Computed values

Formula  Space group  Case  Method  Remark  E<sub>f</sub> [eV/atom]
Co<sub>4</sub>Rh<sub>5</sub>Zn  P4/mmm  -  DFT-PBEsol  -  0.02
Mn<sub>2</sub>Pd<sub>12</sub>BiSb  I4/mmm  FM  DFT-PBEsol  -  -0.26
chalcopyrite BeGeN<sub>2</sub>  -  -  RPA@r2SCAN  -  -0.76
SrPtPb  P6<sub>3</sub>/mmc  -  SCAN+rVV10  doubtful: it includes the strain energy of another functional's geometry  -0.77
Ti3TaNb2GeSi2  Amm2  -  PET-MAD-S 1.6 (machine-learned potential)  -  -0.67
Cu<sub>3</sub>NbTe<sub>4</sub>  I-42m  -  PET-OMAD-S (machine-learned potential)  -  0.00
In<sub>2</sub>Al<sub>5</sub>Sb<sub>6</sub>As  R3m  -  WC  doubtful: it includes the strain energy of another functional's geometry  -0.13
Mo2Ir3Au3  Pmmn  -  DFT (r2SCAN)  -  0.06
RhNiAl2  Pmma  -  PET-OMat-S (machine-learned potential)  -  -0.84
Cu<sub>2</sub>HgGeSe<sub>2</sub>Te<sub>2</sub>  C2  -  DFT (r2SCAN)  -  -0.22
Ba<sub>3</sub>SSe<sub>2</sub>  Immm  -  PET-OMAD-S (machine-learned potential)  -  -2.05
ordered Zr<sub>0.5</sub>Ti<sub>0.5</sub>C  P-3m1  -  PET-OMat-S (machine-learned potential)  -  -0.84
VPdN<sub>2</sub>  I-42d  -  DFT-PBEsol  -  -0.34
Ta<sub>2</sub>MoGe<sub>2</sub>Si<sub>4</sub>  C2  -  DFT-PBEsol  -  -0.44
Li<sub>2</sub>CuBiS<sub>4</sub>  I-42m  -  DFT-PBEsol  -  -0.56
Li2CdSn  F-43m  -  DFT (r2SCAN)  -  -0.36
WCrOs  Imma  -  AM05  doubtful: it includes the strain energy of another functional's geometry  0.11
Mo4Re  I4/m  -  PET-OMat-S (machine-learned potential)  -  0.02
K<sub>2</sub>CdSnCl<sub>6</sub>  R3  -  PET-OMAD-S (machine-learned potential)  -  -1.45
Ti<sub>3</sub>Pt  Pm-3m  -  hybrid DFT (HSE06)  doubtful: it includes the strain energy of another functional's geometry  -0.53
KHf<sub>2</sub>PbS<sub>6</sub>  C2/c  -  MACE-MPA-0 (machine-learned potential)  -  -1.19
1T-Lu<sub>2</sub>CCl<sub>2</sub>  -  -  MACE-MPA-0+D3(BJ) (machine-learned potential)  -  -1.76
NbHf<sub>2</sub>Se<sub>2</sub>Te<sub>4</sub>  P3m1  -  rVV10  -  -0.60
TaMoSi<sub>3</sub>C<sub>5</sub>  R3m  -  hybrid DFT (HSE06)  doubtful: it includes the strain energy of another functional's geometry  0.12